DFT results

formula; space group; theory; remark; density of electronic states g(E) within roughly 0.4 eV on either side of the Fermi level [states/eV per atom]
rhombohedral Bi; R-3m; LDA; doubtful; 0.133